DFT results

[r²SCAN+rVV10] Ag₂Br₆Te (R3̄, rhombohedral): exfoliation energy = 13.4 meV/Å², exfoliation energy = 63 meV/atom, layer ionisation energy = 6.66 eV
[r²SCAN+rVV10 with HSE06 band edges] Ag₂GaInSe₄ (I4̄, tetragonal), silver vacancy, site 2c at 0 0.5 0.25: transition level above valence band (0/-1) = 0.05 eV, transition level below conduction band (0/-1) = 1.13 eV